| formula | case | functional | ΔE$_{ads}$ of undissociated CO$_{2}$ (relaxed and computed with an ML potential) [eV] |
|---|---|---|---|
| magnesiochromite (magnesium chromite) | (100) surface | PET-MAD | -0.51 |